{"compound": "hydroxylated α-Al2O3(1-102), with 4.1 terminal OH and 4.1 bridging OH per nm², after adsorbing 4.9 HCl per nm²", "system": "1.22 nm² surface cell", "method": "r²SCAN+rVV10", "remark": "the starting surface has a lower form", "mean Bader charge before the modification (surface O bonded to 1 H of the added atoms) [e]": -1.60, "mean Bader charge after the modification (surface O bonded to 1 H of the added atoms) [e]": -1.47, "mean length of the intact back bonds to Al before the modification (surface O bonded to 1 H of the added atoms) [Å]": 1.853, "mean length of the intact back bonds to Al after the modification (surface O bonded to 1 H of the added atoms) [Å]": 1.953}
{"compound": "InP(110) surface carrying 5.4 adsorbed iodine atoms per nm², with no adsorbates beforehand", "system": "1.47 nm² surface cell", "method": "r²SCAN+rVV10", "remark": "a rebuilt layer, which a real surface needn't reach", "mean Bader charge before the modification (lifted surface In bonded to 2 I of the added atoms) [e]": 0.87, "mean Bader charge after the modification (lifted surface In bonded to 2 I of the added atoms) [e]": 1.00, "mean length of the intact back bonds to P before the modification (lifted surface In bonded to 2 I of the added atoms) [Å]": 2.509, "mean length of the intact back bonds to P after the modification (lifted surface In bonded to 2 I of the added atoms) [Å]": 2.670}
{"compound": "SrTiO3(001) (tetragonal, TiO2-terminated), bare before adsorption of 14.9 HCl per nm²", "system": "1.21 nm² surface cell", "method": "r²SCAN+rVV10", "remark": "a rebuilt layer, which a real surface needn't reach", "mean Bader charge before the modification (surface O bonded to 1 H of the added atoms) [e]": -1.28, "mean Bader charge after the modification (surface O bonded to 1 H of the added atoms) [e]": -1.33, "mean length of the intact back bonds to Sr, Ti before the modification (surface O bonded to 1 H of the added atoms) [Å]": 2.464, "mean length of the intact back bonds to Sr, Ti after the modification (surface O bonded to 1 H of the added atoms) [Å]": 2.434}
{"compound": "I-covered CoSi2(111), Si-Co-Si trilayer terminated (8.2 I per nm², starting from the bare surface)", "system": "1.10 nm² surface cell", "method": "r²SCAN+rVV10", "mean Bader charge before the modification (surface Si bonded to 1 I of the added atoms) [e]": 0.41, "mean Bader charge after the modification (surface Si bonded to 1 I of the added atoms) [e]": 0.77, "mean length of the intact back bonds to Co before the modification (surface Si bonded to 1 I of the added atoms) [Å]": 2.264, "mean length of the intact back bonds to Co after the modification (surface Si bonded to 1 I of the added atoms) [Å]": 2.209}
{"compound": "fluorinated anatase TiO2(101), with 5.2 terminal F and 5.2 bridging F per nm², after adsorbing 6.9 HF per nm²", "system": "1.16 nm² surface cell", "method": "r²SCAN+rVV10", "remark": "a rebuilt layer, which a real surface needn't reach", "mean Bader charge before the modification (lifted surface O bonded to 2 H of the added atoms) [e]": -1.18, "mean Bader charge after the modification (lifted surface O bonded to 2 H of the added atoms) [e]": -1.20, "mean length of the intact back bonds to Ti before the modification (lifted surface O bonded to 2 H of the added atoms) [Å]": 1.966, "mean length of the intact back bonds to Ti after the modification (lifted surface O bonded to 2 H of the added atoms) [Å]": 2.075}
{"compound": "Ge(111) with a full top-site H termination (one H per top Ge atom) after adsorbing 3.2 H per nm²", "system": "1.25 nm² surface cell", "method": "r²SCAN+rVV10", "remark": "a rebuilt layer, which a real surface needn't reach", "mean Bader charge before the modification (surface Ge bonded to 1 H of the added atoms) [e]": 0.00, "mean Bader charge after the modification (surface Ge bonded to 1 H of the added atoms) [e]": 0.29, "mean length of the intact back bonds to Ge before the modification (surface Ge bonded to 1 H of the added atoms) [Å]": 2.438, "mean length of the intact back bonds to Ge after the modification (surface Ge bonded to 1 H of the added atoms) [Å]": 2.421}
{"compound": "α-quartz SiO2(10-10) with 7.6 vicinal silanols per nm², after replacing 2.3 OH per nm² by F", "system": "1.31 nm² surface cell", "method": "r²SCAN+rVV10", "mean Bader charge before the modification (surface Si bonded to 1 F of the added atoms) [e]": 3.35, "mean Bader charge after the modification (surface Si bonded to 1 F of the added atoms) [e]": 3.37, "mean length of the intact back bonds to O before the modification (surface Si bonded to 1 F of the added atoms) [Å]": 1.617, "mean length of the intact back bonds to O after the modification (surface Si bonded to 1 F of the added atoms) [Å]": 1.608}